crystal, case, method, remark, mean length of the stretching bonds [Å]
α-cristobalite SiO2(101) with 4.9 single silanols per nm², "band of the Si-O stretch of O bonded to Hf and Si (mixed with the Hf-O stretch of O bonded to Hf and Si; one mode per cell) at the reacting site after the step O-HfI3* + H2O → O-HfI2(OH)* + HI (earlier: HfI4 binds at O-H and loses I as HI), 1.6 nm² cell", DFT-PBEsol, the product may have lower forms, 1.632